When hole carriers in KMgH9C2O10 (space group #2) is calculated with r2SCAN+SOC (remark: The holes are so heavy that they may hop rather than move in bands, which the calculation assumes), the thermopower at 600 K for a doping level of 1e+18 cm⁻³ is 802 μV K⁻¹, the thermopower at 600 K for a doping level of 1e+19 cm⁻³ is 603 μV K⁻¹, the thermopower at 600 K for a doping level of 1e+20 cm⁻³ is 404 μV K⁻¹ and the thermopower at 600 K for a doping level of 1e+21 cm⁻³ is 199 μV K⁻¹.
When SrSnF6 (space group Fm-3m) is calculated with r²SCAN, the wavenumber of the most intense infrared band is 559 cm^-1, the IIR of the strongest band is 1225 km/mol, the ΣI_IR is 1754 km/mol and the ωLO,max is 623 cm^-1.
We ran HSE06+SOC on n-type conduction in Ge7Si9 (space group #6) and found that its largest ratio of power factor to scattering time at 300 K is 12 ×10¹⁰ W/(m K² s), its largest ratio of power factor to scattering time at 600 K is 38 ×10¹⁰ W/(m K² s) and its largest ratio of power factor to scattering time at 900 K is 68 ×10¹⁰ W/(m K² s).
When Si2BP (space group #122) is calculated with HSE06+SOC, the 600 K conductivity-to-relaxation-time ratio (undoped) is 0.00090 ×10¹⁸ per Ω m s and the 900 K conductivity-to-relaxation-time ratio (undoped) is 0.037 ×10¹⁸ per Ω m s.
When Ba3TaAs3O (space group #62) is calculated with r2SCAN and r2SCAN+rVV10, the low-frequency dielectric constant is 13.
We ran HSE06 on CaTa2O3(PO4)2 (space group #15) and found that its electronic part of the relative permittivity (εel) is 3.33, its n is 1.82, its refractive index anisotropy (Δn) is 0.052, its sub-bandgap reflectance is 0.085 and its electronic polarizability is 22.0 Å³ per formula unit.
We ran r²SCAN on Cu3TaSe3S (space group R3m) and found that its ωLO,max is 411 cm^-1.
When yttrium monoxide (space group #166) is calculated with r²SCAN, the avg. on-site spring constant k of Y is 163 N/m and the avg. on-site spring constant k of O is 142 N/m.
We ran r2SCAN+rVV10 on Au2TeS (space group #8) and found that its V/N is 24 Å³/atom.
We ran r²SCAN on Pb3ZrTi2O9 (space group Pmm2) and found that its F_vib including zero-point energy at 50 K is 55 meV atom⁻¹, its F_vib including zero-point energy at 100 K is 51 meV atom⁻¹, its F_vib including zero-point energy at 200 K is 37 meV atom⁻¹, its F_vib including zero-point energy at 298 K is 14 meV atom⁻¹, its F_vib including zero-point energy at 600 K is -94 meV atom⁻¹ and its F_vib including zero-point energy at 1000 K is -293 meV atom⁻¹.
We ran r2SCAN+SOC on n-type conduction in tellurium disulfide (space group #5) (remark: The undoped crystal's own electrons and holes change the coefficient by 10 μV/K or more up to 10¹⁸ per cm³ at 900 K, and the second set's often at heavier doping and lower temperature too. Those values hang on the gap, and on giving electrons and holes the same relaxation time. r2SCAN usually makes a gap too narrow. HSE06 gives these bands a gap of 1.77 eV) and found that its thermopower at 300 K for a doping level of 1e+18 cm⁻³ is -494 μV K⁻¹, its thermopower at 300 K for a doping level of 1e+19 cm⁻³ is -301 μV K⁻¹, its thermopower at 300 K for a doping level of 1e+20 cm⁻³ is -143 μV K⁻¹ and its thermopower at 300 K for a doping level of 1e+21 cm⁻³ is -58 μV K⁻¹.
When BaBe2N2 (space group #140) is calculated with r²SCAN, the V/N is 13 Å³/atom.
When electrons in chalcopyrite CuGaTe2 (space group I-42d) is calculated with HSE06+SOC, the thermopower at 300 K for a doping level of 1e+18 cm⁻³ is -308 μV K⁻¹, the thermopower at 300 K for a doping level of 1e+19 cm⁻³ is -182 μV K⁻¹, the thermopower at 300 K for a doping level of 1e+20 cm⁻³ is -94 μV K⁻¹ and the thermopower at 300 K for a doping level of 1e+21 cm⁻³ is -44 μV K⁻¹.
We ran HSE06+SOC on holes in Ag2CdI4 (space group I-42m) and found that its thermopower at 900 K for a doping level of 1e+18 cm⁻³ is 683 μV K⁻¹, its thermopower at 900 K for a doping level of 1e+19 cm⁻³ is 485 μV K⁻¹, its thermopower at 900 K for a doping level of 1e+20 cm⁻³ is 291 μV K⁻¹ and its thermopower at 900 K for a doping level of 1e+21 cm⁻³ is 120 μV K⁻¹.
When Zr5GeSb3 (space group #193) is calculated with r²SCAN, the Tc with μ* = 0.10 is 0.63 K and the Tc with μ* = 0.16 is 0.00 K.
When holes in alpha-ZnP2O6 (space group C2/c) is calculated with HSE06+SOC, the thermopower at 300 K for a doping level of 1e+18 cm⁻³ is 758 μV K⁻¹, the thermopower at 300 K for a doping level of 1e+19 cm⁻³ is 560 μV K⁻¹, the thermopower at 300 K for a doping level of 1e+20 cm⁻³ is 364 μV K⁻¹ and the thermopower at 300 K for a doping level of 1e+21 cm⁻³ is 184 μV K⁻¹.